First-principles data

L21 Co2ZrAl | r²SCAN | volume: 14.1 Å³ per atom
C(111) (Fd-3m) with a Ga(100) (Cmce) overlayer, fit 2 | r2SCAN+rVV10 with HSE06 band edges (remark: this method failed a lab check: a barrier's change between two metals on one substrate) | electron barrier: 4.15 eV | hole barrier: 1.16 eV